amorphous SiO₂ with 4.1 OH/nm², Mo(CO)6 adsorbed on a full inhibitor layer of 1,2,4-triazole (bound by triazole + OH* → C2H2N3* + H2O; 3.4 per nm²), less one molecule per cell,, 1.45 nm² surface unit cell
functional: HSE06-D3(BJ)//r2SCAN+rVV10
remark: not checked against measurements; one patch of a glass that a learned potential made; the slab has a lower form
E_ads of the molecule (negative = bound): -0.73 eV

clean Ru(0001) surface, H2O adsorbed on a full inhibitor layer of hexafluoroacetylacetone (enol) (bound by Hhfac → C5HO2F6* + ½ H2; 2.5 per nm²), 1.57 nm² surface unit cell
functional: RPBE//r2SCAN+rVV10
remark: r2SCAN+rVV10 missed its lab check on layers' densities and losses; includes a rearrangement of the surface
E_ads of the molecule (negative = bound): -0.25 eV